DFT results

We ran r²SCAN on O on N's site next to a vacancy of B in h-BN (P63/mmc) (at the measured lattice, charge -1, C2v symmetry, atom: the defect's O, with 2 B as neighbours) and found that its ∠(B–O–B) is 127 deg.